Computed values

compound & space group & method & ⟨d⟩ from the P site to its 3 NNs [angstrom] \\
\hline
Ge2 P4 Si1 & P2$_{1}$/m & GGA-PBEsol & 2.320 \\